Simulation summary

| formula | symmetry | theory | average volume per atom [A^3/atom] |
|---|---|---|---|
| EuCu3Al7 | R-3c | PBE+U | 17 |